When Ca<sub>2</sub>TeSe (P4/mmm, no. 123) (1 + 1 superlattice) is calculated with LDA, the hole effective mass (harmonic mean over directions) is 0.315 m_e.
We ran PBE+D3(BJ) on WMoS4 (P-6m2) and found that its hole effective mass (harmonic mean over directions) is 0.675 m_e.
We ran PBE+U on cubic barium zirconate (remark: doubtful) and found that its hole effective mass (harmonic mean over directions) is 1.206 m_e.
We ran LDA on calcium bromide chloride (P2/m, no. 10) (1 + 1 superlattice) (remark: doubtful) and found that its hole effective mass (harmonic mean over directions) is 1.225 m_e.